thermal ALD of TiSi onto the Si-terminated TiSi(210) substrate (b < c < a axis convention) with an Ti(N(CH3)2)4 → SiCl4 → H2 cycle (doses: 10 Pa for 2 s then 100 Pa for 10 s then 100 Pa for 10 s, with 5 s purges) was studied in a mean-field microkinetic model on rev-vdW-DF2 (worse than guessing on published processes) (remark: this model missed its lab check; growth from the precursor alone may be false; the model has no sink for the precursor's carbon, so any that stays limits growth; whether it grows is reversed if a metal atom can join or leave the film with one halogen; saturation is unsure, as dense layers rebuild the surface; rests on which adsorbates are assumed to crowd each other; the precursor may go on decomposing, so the real window may end far lower; the film may be impure; a dose's limit may be the assumed depth at some temperatures; near this end, the deposit may be partly another silicide or the metal; near this end, growth that counts as self-limited may still rise with the dose), where its lowest temperature of the ALD window (scanned from 50 to 400 °C) equals 300 °C. thermal ALD of NiSi2 from Ni(EtCp)2 first and Si2H6 second, on an Si-terminated NiSi2(111) surface (doses: 10 Pa for 2 s then 100 Pa for 10 s, with 5 s purges) was studied in a mean-field microkinetic model on optB88-vdW//rev-vdW-DF2 (worse than guessing on published processes) (remark: this model missed its lab check; growth from the precursor alone may be false; the model has no sink for the precursor's carbon, so any that stays limits growth; saturation is unsure, as dense layers rebuild the surface; a dose's limit may be the assumed depth at some temperatures), where its lowest temperature of the ALD window (scanned from 50 to 400 °C) equals 125 °C. Within a mean-field microkinetic model on optB88-vdW//rev-vdW-DF2 (worse than guessing on published processes), thermal ALD of Cu on Cu(111) from Cu(hfac)(vtms), then O3, then H2 (doses: 10 Pa for 2 s then 100 Pa for 10 s then 100 Pa for 10 s, with 5 s purges, hfac: hexafluoroacetylacetonate, vtms: vinyltrimethylsilane, SiC5H12) (remark: this model missed its lab check; a ligand's loss in the gas isn't simulated, so a lack of growth or a window may be false; the model has no sink for the precursor's carbon, so any that stays limits growth; saturation is unsure, as dense layers rebuild the surface; the window has gaps; near this end, the cycles swing, perhaps falsely, and their mean is taken) is found to have a lowest temperature of the ALD window (scanned from 50 to 400 °C) of 225 °C. Within a mean-field microkinetic model on r²SCAN+rVV10//rev-vdW-DF2 (worse than guessing on published processes), the thermal ALD cycle CoCl2 → purge → Si3H8 → purge for CoSi2 on the Co/Si-terminated (110) surface of CoSi2 (doses: 10 Pa for 2 s then 100 Pa for 10 s, with 5 s purges) (remark: this model missed its lab check; growth may be false or begin too cold, as the functionals may put it too far downhill; growth from the precursor alone may be false; some by-products' volatility is assumed; a dose's limit may be the assumed depth at some temperatures) is found to have a lowest temperature of the ALD window (scanned from 50 to 400 °C) of 150 °C and a highest temperature of the ALD window (scanned from 50 to 400 °C) of 225 °C. Within a mean-field microkinetic model on rev-vdW-DF2 (worse than guessing on published processes), Rh-on-Rh(100) thermal ALD (dose order: Rh(COD)(acac), O3, H2) (doses: 10 Pa for 2 s then 100 Pa for 10 s then 100 Pa for 10 s, with 5 s purges, acac: acetylacetonate, cod: 1,5-cyclooctadiene) (remark: this model missed its lab check; the model has no sink for the precursor's carbon, so any that stays limits growth; saturation is unsure, as dense layers rebuild the surface; the precursor may go on decomposing, so the real window may end far lower; the film may be impure) is found to have a lowest temperature of the ALD window (scanned from 50 to 400 °C) of 150 °C.